Relaxed structures from a DFT study of these cases:
- a 2-atom Al cluster on Ru(0001), with a full layer of H in fcc hollows
- a single Al adatom on Ru(0001), with a full layer of H in fcc hollows
- a 3-atom Al cluster on Ru(0001), with a full layer of H in fcc hollows
- a 4-atom Al cluster on Ru(0001), with a full layer of H in fcc hollows
- a 5-atom Al cluster on Ru(0001), with a full layer of H in fcc hollows
- a 6-atom Al cluster on Ru(0001), with a full layer of H in fcc hollows

They can include metastable forms and reference structures, such as a clean host or a free molecule. Learned potentials proposed many of the starting structures, and made any amorphous part.

A slab (AlH16Ru64, net moment 0.1 μB), relaxed in r2SCAN+rVV10 with the first 32 atoms held:
81
Lattice="10.788 0 0 -5.394 9.3427 0 0 0 25.9" pbc="T T F"
Ru -0.002 1.559 2
Ru 2.695 1.559 2
Ru 5.392 1.559 2
Ru 8.089 1.559 2
Ru -1.35 3.894 2
Ru 1.347 3.894 2
Ru 4.044 3.894 2
Ru 6.741 3.894 2
Ru -2.699 6.23 2
Ru -0.002 6.23 2
Ru 2.695 6.23 2
Ru 5.392 6.23 2
Ru -4.047 8.566 2
Ru -1.35 8.566 2
Ru 1.347 8.566 2
Ru 4.044 8.566 2
Ru 1.347 0.78 4.126
Ru 4.044 0.78 4.126
Ru 6.741 0.78 4.126
Ru 9.438 0.78 4.126
Ru -0.002 3.116 4.126
Ru 2.695 3.116 4.126
Ru 5.392 3.116 4.126
Ru 8.089 3.116 4.126
Ru -1.35 5.452 4.126
Ru 1.347 5.452 4.126
Ru 4.044 5.452 4.126
Ru 6.741 5.452 4.126
Ru -2.699 7.787 4.126
Ru -0.002 7.787 4.126
Ru 2.695 7.787 4.126
Ru 5.392 7.787 4.126
Ru 0.001 1.56 6.236
Ru 2.696 1.556 6.232
Ru 5.389 1.56 6.236
Ru 8.089 1.557 6.22
Ru -1.351 3.898 6.23
Ru 1.345 3.896 6.232
Ru 4.046 3.896 6.232
Ru 6.742 3.898 6.23
Ru -2.698 6.23 6.226
Ru -0.005 6.229 6.231
Ru 2.696 6.227 6.236
Ru 5.396 6.229 6.23
Ru -4.045 8.563 6.23
Ru -1.353 8.563 6.23
Ru 1.349 8.567 6.22
Ru 4.042 8.567 6.22
Ru 1.35 0.788 8.344
Ru 4.041 0.788 8.344
Ru 6.745 0.778 8.337
Ru 9.434 0.778 8.337
Ru 0.006 3.114 8.344
Ru 2.696 3.116 8.335
Ru 5.385 3.114 8.344
Ru 8.089 3.081 8.326
Ru 1.352 5.445 8.344
Ru 4.039 5.445 8.344
Ru 0.029 7.805 8.326
Ru 2.695 7.792 8.337
Ru 5.362 7.805 8.326
Ru -1.312 5.43 8.388
Ru 6.704 5.43 8.388
Ru -2.698 7.83 8.388
H 5.404 0.005 9.376
H 8.09 0.002 9.376
H 10.775 0.005 9.376
H 1.341 2.334 9.381
H 4.05 2.334 9.381
H 6.744 2.326 9.376
H 9.435 2.326 9.376
H 8.09 4.573 9.378
H -0.007 4.676 9.416
H 2.696 4.68 9.381
H 5.399 4.676 9.416
H 1.355 7.017 9.376
H 4.035 7.017 9.376
H -1.264 7.059 9.378
H 6.655 7.058 9.377
H -2.698 9.337 9.416
Al -2.699 6.23 10.433
